Simulation summary

## the aqueous conversion of [In(C3H5O3)(H2O)4]²⁺ (octahedral, singlet, ligand bound by 1 alcohol OH and 1 carboxyl O, protonated at coordinated alcohol O) to [In(C3H5O3)(H2O)6]²⁺ (capped trigonal prismatic, singlet, ligand bound by 1 carboxyl O, protonated at alcohol O), balanced by liquid water; ligand, in any protonation state: L-lactate
LC-ωPBE-D3(BJ)/SMD//B3LYP-D4 with no outer waters results
remark: not checked against measurements
standard ΔG at 25 °C: 43.8 kJ/mol

## the aqueous conversion of [In(C3H5O3)(H2O)4]²⁺ (octahedral, singlet, ligand bound by 1 alcohol OH and 1 carboxyl O, protonated at coordinated alcohol O) to [In(C3H5O3)(H2O)5]²⁺ (pentagonal bipyramidal, singlet, ligand bound by 2 carboxyl O, protonated at alcohol O), balanced by liquid water; ligand, in any protonation state: L-lactate
r2SCAN-D4/SMD//B3LYP-D4 with no outer waters results
remark: not checked against measurements
standard ΔG at 25 °C: -6.0 kJ/mol